Simulation summary

Formula & Symmetry & System & Functional & Density of states within about 0.2 eV of the Fermi level [states/eV per atom] & Spin polarisation near the Fermi level [%] & Largest spin moment on one atom [μB] \\
\hline
NbFe2Te3 & P21/m & sheet, 2 layers & r2SCAN+rVV10 & 0.294 & -31.66 & 2.849 \\